Task: estimate the MACE-MPA-0 (machine-learned potential) result for rhombohedral Mg2Sc3AlO8 in R-3m, no. 166.
Answer: C44 72.10 GPa, Poisson's ratio ν_H in the Hill approximation 0.285, longitudinal sound speed in the polycrystalline material 8.685 km s⁻¹, transverse sound velocity v_t of the polycrystalline aggregate 4.762 km s⁻¹ and elastic Debye temperature θ_D 698.1 K

Task: estimate the PET-MAD-S 1.6 (machine-learned potential) result for tetragonal ordered ZnSn0.5Si0.5Sb2 in I-4, no. 82.
Answer: C44 35.07 GPa, largest normal-mode wavenumber at the simulation cell's Brillouin-zone center 323.5 cm^-1, Poisson's ratio ν_H in the Hill approximation 0.267, longitudinal sound speed in the polycrystalline material 3.973 km s⁻¹, transverse sound velocity v_t of the polycrystalline aggregate 2.240 km s⁻¹ and elastic Debye temperature θ_D 240.4 K

Q: What does MACE-MPA-0 (machine-learned potential) give for CuHg2AlTe4 in I-42m?
A: The C44 is 21.68 GPa, the Poisson's ratio ν_H in the Hill approximation is 0.329, the longitudinal sound speed in the polycrystalline material is 3.082 km s⁻¹, the transverse sound velocity v_t of the polycrystalline aggregate is 1.555 km s⁻¹ and the elastic Debye temperature θ_D is 162.3 K.

Task: estimate the SevenNet-l3i5 (machine-learned potential) result for Hf3RhCu2 in P4/mmm.
Answer: C44 43.54 GPa and Poisson's ratio ν_H in the Hill approximation 0.397

Q: What does MACE-MPA-0 (machine-learned potential) give for RbZnAs in P-6m2?
A: The C44 is 11.72 GPa, the Poisson's ratio ν_H in the Hill approximation is 0.253, the longitudinal sound speed in the polycrystalline material is 3.610 km s⁻¹, the transverse sound velocity v_t of the polycrystalline aggregate is 2.076 km s⁻¹ and the elastic Debye temperature θ_D is 221.2 K.

Q: What does PET-OMat-S (machine-learned potential) give for MgLaPd2Al in I-4m2?
A: The C44 is 16.95 GPa, the Poisson's ratio ν_H in the Hill approximation is 0.421, the longitudinal sound speed in the polycrystalline material is 3.898 km s⁻¹, the transverse sound velocity v_t of the polycrystalline aggregate is 1.436 km s⁻¹ and the elastic Debye temperature θ_D is 176.1 K.

Task: estimate the PET-OMat-S (machine-learned potential) result for tetragonal Mn2OSe in I-42d, no. 122 (remark: not the ground state).
Answer: C44 32.27 GPa, Poisson's ratio ν_H in the Hill approximation 0.401, longitudinal sound speed in the polycrystalline material 4.560 km s⁻¹, transverse sound velocity v_t of the polycrystalline aggregate 1.850 km s⁻¹ and elastic Debye temperature θ_D 231.7 K

Q: What does PET-OMat-S (machine-learned potential) give for rhombohedral CoTaO3 in R-3, no. 148?
A: The C44 is 47.80 GPa, the Poisson's ratio ν_H in the Hill approximation is 0.345, the longitudinal sound speed in the polycrystalline material is 4.737 km s⁻¹, the transverse sound velocity v_t of the polycrystalline aggregate is 2.304 km s⁻¹ and the elastic Debye temperature θ_D is 340.1 K.

Task: estimate the PET-OMAD-S (machine-learned potential) result for trigonal MgZn5Se6 in P3m1, no. 156.
Answer: C44 20.14 GPa, Poisson's ratio ν_H in the Hill approximation 0.317, longitudinal sound speed in the polycrystalline material 4.303 km s⁻¹, transverse sound velocity v_t of the polycrystalline aggregate 2.229 km s⁻¹ and elastic Debye temperature θ_D 261.4 K

Q: What does PBEsol give for tetragonal In4PAsN2 in P-42m, no. 111?
A: The C44 is 38.14 GPa, the Poisson's ratio ν_H in the Hill approximation is 0.340, the Vickers hardness predicted by an empirical model is 4.685 GPa, the longitudinal sound speed in the polycrystalline material is 4.628 km s⁻¹, the transverse sound velocity v_t of the polycrystalline aggregate is 2.277 km s⁻¹ and the elastic Debye temperature θ_D is 277.8 K.

Q: What does PET-MAD-S 1.6 (machine-learned potential) give for Cd3MgSe3Te in P3m1?
A: The C44 is 9.72 GPa, the Poisson's ratio ν_H in the Hill approximation is 0.364, the longitudinal sound speed in the polycrystalline material is 3.485 km s⁻¹, the transverse sound velocity v_t of the polycrystalline aggregate is 1.609 km s⁻¹ and the elastic Debye temperature θ_D is 173.9 K.

Task: estimate the MACE-MPA-0 (machine-learned potential) result for rhombohedral ordered Cd0.75Hg0.25SbAs0.75P0.25 in R3m, no. 160.
Answer: C44 1.53 GPa, largest normal-mode wavenumber at the simulation cell's Brillouin-zone center 216.8 cm^-1, formation energy referenced to the R3m phases of Cd3HgSb4As4 and Cd3HgSb4P4 2.288 meV per atom, Poisson's ratio ν_H in the Hill approximation 0.395, longitudinal sound speed in the polycrystalline material 2.018 km s⁻¹ and transverse sound velocity v_t of the polycrystalline aggregate 0.842 km s⁻¹